First-principles data

PuAu2K2Te4 [C2/m, monoclinic] by HSE → calculated energy gap 0.00 eV
NbNiB2 [Pnma] by r²SCAN → optical dielectric constant (real part, 633 nm) 1.8, imaginary relative permittivity (2nk) at 633 nm 23
InPuO4(OH)2 [P-1] by r2SCAN+U → volume 11.6 Å³ per atom
Ga7Au3Yb [R-3c, rhombohedral] by r²SCAN → Ga 4s electron count per atom (filled states) 1.1, barycentre of the filled part of the Ga 4s band referenced to the Fermi energy -6.23 eV, Ga 4p electron count per atom (filled states) 2.1, barycentre of the filled part of the Ga 4p band referenced to the Fermi energy -3.83 eV